DFT results

Crystal  System  Functional  Total spin population on the F atoms [electrons]  Total spin population on the O atoms [electrons]  Total spin population on the Y atoms [electrons]  Total spin population on the Zr atoms [electrons]
m-ZrO2  F_O–Y_Zr, charge state -1, total spin 1/2, O site with CN = 3 (avg. O–Zr 2.09 Å), point group ≈ C1  PBEsol on HSE06 geometries  0.01  0.31  0.00  0.68